First-principles data

With DFT (LDA), we obtain for SbAsN₂O₂ (P1, no. 1) (remark: doubtful: it relaxed to a cell whose proportions differ from the given one's by over 8%) an electron effective mass m* of 0.46 m₀. With HSEsol, we obtain for a nanosheet of BiSbSe₃ (Pmn2₁, no. 31) (1 ML) an electron effective mass m* of 0.15 m₀. Calculations on the cesium telluride Cs₂Te₃ (Cmc2₁, no. 36) with mBJ yield an electron effective mass m* of 0.44 m₀. With DFT (LDA), we obtain for InGa3Se3S (Pm) an electron effective mass m* of 0.12 m₀. With r2SCAN+D3(BJ), we obtain for a nanosheet of lithium scandium iodide LiScI₄ (C2/m, no. 12) (4-layer) (remark: doubtful) an electron effective mass m* of 0.83 m₀. With DFT-r2SCAN, we obtain for the silver zirconium chloride Ag₂ZrCl₆ (R3̄, no. 148) (remark: doubtful) an electron effective mass m* of 1.66 m₀. Calculations on the magnesium cadmium zinc oxide Mg₂CdZnO₄ (I4̄2m, no. 121) with optB86b-vdW yield an electron effective mass m* of 0.24 m₀. With r2SCAN+SOC, we obtain for BaGeP₂ (I4̄2d, no. 122) an electron effective mass m* of 0.36 m₀. With rev-vdW-DF2, we obtain for WMoO6 (Pm) (remark: doubtful) an electron effective mass m* of 0.74 m₀. Calculations on Pb₂CdSTe₂ (P3̄m1, no. 164) with MS1 yield an electron effective mass m* of 0.20 m₀. Calculations on the strontium hafnium titanium oxide Sr₂HfTiO₆ (I4/m, no. 87) with DFT-r2SCAN (remark: doubtful) yield an electron effective mass m* of 0.80 m₀. Calculations on In4Al4AsP5Sb2 (P1) with DFT-r2SCAN yield an electron effective mass m* of 0.15 m₀. With rVV10, we obtain for a nanosheet of scandium oxide chloride (Pmmn, no. 59) (3-layer) an electron effective mass m* of 1.29 m₀. Calculations on the indium hafnium tin oxide In₄Hf₂SnO₁₂ (P1, no. 1) with DFT-r2SCAN yield an electron effective mass m* of 0.29 m₀. With r2SCAN+D3(BJ), we obtain for a sheet of AlOCl (Pca21) (1 layer) an electron effective mass m* of 0.52 m₀. With DFT-PBEsol, we obtain for ordered Ge₀.₅Si₀.₅O₂ (Pc, no. 7) an electron effective mass m* of 0.60 m₀. With DFT-PBEsol, we obtain for Sr₆SeTe₅ (C2/m, no. 12) (remark: doubtful) an electron effective mass m* of 0.34 m₀. Calculations on HgAlBSnO₆ (R3, no. 146) with DFT-PBEsol yield an electron effective mass m* of 0.30 m₀. With DFT-r2SCAN, we obtain for Pb₂Sb₂O₄ICl (Amm2, no. 38) (remark: doubtful: two programs disagree under PBEsol) an electron effective mass m* of 0.41 m₀. With DFT-r2SCAN, we obtain for barium zirconium oxide (R3̄, no. 148) an electron effective mass m* of 0.55 m₀. Calculations on the lanthanum indium zinc selenide LaInZnSe₃ (P2₁/m, no. 11) with AM05 yield an electron effective mass m* of 0.30 m₀. With mBEEF, we obtain for Y₂SSe₂ (Immm, no. 71) an electron effective mass m* of 0.50 m₀. With rVV10, we obtain for a nanosheet of strontium thorium bromide SrThBr₆ (Pmma, no. 51) (2-layer) (remark: doubtful) an electron effective mass m* of 8.94 m₀. With DFT-PBEsol, we obtain for HfZr₃Ni₄Ga₂Sb₂ (C2, no. 5) (remark: doubtful) an electron effective mass m* of 0.56 m₀. With DFT-r2SCAN, we obtain for a nanosheet of HfSSe (C2/m, no. 12) (5-layer) an electron effective mass m* of 0.39 m₀. With DFT-r2SCAN, we obtain for Sr3Ga2O6 (I4/mmm) an electron effective mass m* of 0.38 m₀. With rev-vdW-DF2, we obtain for the aluminum gallium telluride AlGaTe₅ (Cmc2₁, no. 36) (remark: doubtful: two programs disagree under rev-vdW-DF2) an electron effective mass m* of 0.24 m₀. With r2SCAN+D3(BJ)-ATM, we obtain for Hf2N2Se (P63/mmc) an electron effective mass m* of 0.42 m₀. With DFT-PBEsol, we obtain for the strontium lead tin oxide Sr₂PbSnO₆ (P2₁/c, no. 14) an electron effective mass m* of 0.55 m₀. Calculations on the barium strontium lead sulfide BaSrPbS₄ (P2₁/m, no. 11) with SCAN+rVV10 yield an electron effective mass m* of 0.55 m₀. Calculations on calcium pyrovanadate (C2/m, no. 12) with DFT (LDA) (remark: doubtful) yield an electron effective mass m* of 1.83 m₀. Calculations on Pb₄S₂SeTe (R3̄m, no. 166) with HSE12 (remark: doubtful) yield an electron effective mass m* of 0.16 m₀.